First-principles data

## Cl-transfer step from adsorbed MoOCl2 to the Mo(110) surface, MoOCl2* → MoOCl* + Cl*
rev-vdW-DF2 results
Mo-Cl bond length in the transition state (breaking bond): 2.69 Å
magnitude of the imaginary vibrational wavenumber at the saddle point, slab kept rigid: 74 1/cm
net adsorbate charge at the transition state from Bader analysis: -1.47 e
ZPE correction to the forward barrier: -0.01 eV